hcp Ir (space group P63/mmc), neutral Ir interstitial, 36-atom cell, from the pure elements | GFN1-xTB (tight binding) | formation enthalpy: 3.36 eV
hafnium titanate (space group C2/m), (100) slab, thickness t = 18.1 Å | WC (remark: doubtful: it includes the strain energy of another functional's geometry) | surface energy per unit area: 1.01 J m⁻²